DFT results

Crystal, Symmetry, System, Method, Remark, Result
HfN, P63/mmc, -, vdW-DF-cx, "doubtful: the k-mesh, or the interpolation on it, may be too coarse", average Fermi velocity 4.875 10⁵ m/s
Se, C2/m, at a pressure of 4.5 GPa, PW91, -, average Fermi velocity 5.766 10⁵ m/s
CsCl-type LiAu, -, "+4.5% shear, axes [001] and [110]", PBE+D3(BJ), doubtful, average Fermi velocity 8.575 10⁵ m/s
AuSbTeSe, R3m, -, revPBE, doubtful, average Fermi velocity 7.895 10⁵ m/s
TeSe3, P4/mmm, -, r2SCAN, -, average Fermi velocity 12.64 10⁵ m/s
L11 NiCu, R-3m, -, PBE, -, average Fermi velocity 3.424 10⁵ m/s; energy relative to the P-6m2 phase -14.01 meV/atom
WMoN2, P-3m1, -1% biaxial strain in the (0001) plane, PBEsol, -, average Fermi velocity 7.188 10⁵ m/s
AgCuSn2, P4mm, -, LDA, doubtful, average Fermi velocity 8.686 10⁵ m/s
Al2Cu, P-3m1, +2% equibiaxial strain in (0001), WC, doubtful, average Fermi velocity 9.896 10⁵ m/s; strain energy 6.630 meV/atom
Ni3Pt, Pm-3m, same cell size and shape as Ni3Fe, r2SCAN, doubtful, average Fermi velocity 2.851 10⁵ m/s; modulus of rigidity (Hill average) 135.1 GPa; Hill-averaged Young's modulus 358.9 GPa; elastic constant C11 466.7 GPa; elastic constant C12 288.1 GPa; elastic constant C44 178.3 GPa
β-MgPd3, Pm-3m, -, WC, doubtful, average Fermi velocity 3.268 10⁵ m/s
AgAlTe2, P-3m1, +3% equibiaxial strain in (0001), PBEsol, -, average Fermi velocity 3.799 10⁵ m/s; strain energy 9.052 meV/atom; average in-plane stress (tensile positive) 2.010 GPa